Simulation summary

ThCr2Si2-type BaPd2As2 [I4/mmm], (105) surface | r2SCAN | γ_surf 0.6 J m⁻²
CdZn2Sn3N6 [Pna2_1, no. 33], (100)-oriented surface | r2SCAN+rVV10 | γ_surf 1.7 J m⁻²
MgSi2O5 [Pnna, no. 52], (101)-oriented surface | r2SCAN | γ_surf 1.2 J m⁻²
Zr3Sn [Cmcm, no. 63], (010)-oriented surface | r2SCAN | γ_surf 1.3 J m⁻²
Ti3IrO [Cmcm, no. 63], (110)-oriented surface | r2SCAN | γ_surf 2.2 J m⁻²
CuGaSi2As4 [I-42m, no. 121], (110)-oriented surface | r2SCAN (remark: may be polar) | γ_surf 0.8 J m⁻²
BaCuGa [C2/m, no. 12], (001)-oriented surface | r2SCAN | γ_surf 0.5 J m⁻²
Ti3C [P-3m1, no. 164], (10-13)-oriented surface | r2SCAN | γ_surf 2.1 J m⁻²
In7Ga16SbN24 [Pm], (010) surface | r2SCAN | γ_surf 1.3 J m⁻²
BaW6O12 [R-3, no. 148], (10-11)-oriented surface | r2SCAN (remark: may be polar) | γ_surf 1.1 J m⁻²
Nb10ZnAl4 [P2/m, no. 10], (102)-oriented surface | r2SCAN | γ_surf 2.4 J m⁻²
GeSi7 [P-43m, no. 215], (211)-oriented surface | r2SCAN | γ_surf 1.5 J m⁻²
Hf2W3Al [R-3m, no. 166], (02-21)-oriented surface | r2SCAN | γ_surf 2.7 J m⁻²
Ba5Sn4O13 [I4/mmm], (001) surface | r2SCAN | γ_surf 0.5 J m⁻²
Pd3Pb3Bi4 [R-3, no. 148], (01-12)-oriented surface | r2SCAN+rVV10 | γ_surf 0.7 J m⁻²
In31Bi29O [Cm, no. 8], (13-1)-oriented surface | r2SCAN+rVV10 | γ_surf 0.5 J m⁻²
Cs2BaSiO4 [Cmce, no. 64], (001)-oriented surface | r2SCAN (remark: may be polar) | γ_surf 1.0 J m⁻²
Nb2Ag2Hg7Pb5S4 [Pm, no. 6], (001)-oriented surface, alternative termination | r2SCAN | γ_surf 0.3 J m⁻²
Mg11Zn4TiS16 [I4/mmm, no. 139], (103)-oriented surface | r2SCAN | γ_surf 0.6 J m⁻²
CsLi2BaPt2 [P4/nmm, no. 129], (001)-oriented surface | r2SCAN+rVV10 | γ_surf 0.2 J m⁻²
Ca3LaN3 [P6_3/mmc, no. 194], (11-28)-oriented surface | r2SCAN | γ_surf 0.9 J m⁻²
RhSiAsP [P2_1, no. 4], (100)-oriented surface | r2SCAN | γ_surf 1.1 J m⁻²
Pt11Ge6 [P-4m2], (001) surface | PBEsol | γ_surf 0.9 J m⁻²
Sc3HfN [P3m1], (01-14) surface | r2SCAN | γ_surf 1.5 J m⁻²
rhenium triboride [P-6m2, no. 187], (21-30)-oriented surface | PBEsol | γ_surf 3.7 J m⁻²
NaTi2Ta2N5 [C2/m], (103) surface | r2SCAN | γ_surf 1.3 J m⁻²
Ir2Si3S3 [R-3, no. 148], (10-11)-oriented surface | r2SCAN+rVV10 (remark: may be polar) | γ_surf 1.5 J m⁻²
Zn4GeTe5 [Imm2, no. 44], (010)-oriented surface | r2SCAN+rVV10 | γ_surf 0.2 J m⁻²
Cr16SiB15 [Amm2, no. 38], (013)-oriented surface, spin polarization neglected | PBEsol | γ_surf 3.3 J m⁻²
TlAgMgHgSe4 [I-4, no. 82], (102)-oriented surface | r2SCAN | γ_surf 0.3 J m⁻²
Hg2CdZnS4 [Pmm2, no. 25], (010)-oriented surface | r2SCAN | γ_surf 0.5 J m⁻²
Sc2NiSi6 [Cmmm], (130) surface, no spin | r2SCAN | γ_surf 1.4 J m⁻²